According to PBE0-D3(BJ)//ωB97X-D3(BJ), gaseous B2Cl4 (name: diboron tetrachloride) (remark: this method's mean absolute error is over its lab check's limit) has an adiabatic electron affinity of 1.93 eV.

According to rev-vdW-DF2, an adsorbed Cu monomer on Si(100)-(2×1) with one H at each end of every surface dimer (adsorption only, no surface reaction) (remark: the same calculation in r2SCAN+rVV10 missed its lab check; an atom lies within the surface) has a binding energy against the free atom (positive if bound) of 1.79 eV.